Simulation summary

* Cm2Au2In [P4/mbm]: r2SCAN meta-GGA calculated band gap 0.00 eV
* CaAl2SiO6 [P21/c]: DD-r²SCANH calculated band gap 8.78 eV
* Lu3Ni2TaO9 [Cc]: r²SCAN+U calculated band gap 2.51 eV
* MnTa3O6 [Immm]: r²SCAN+U calculated band gap 0.00 eV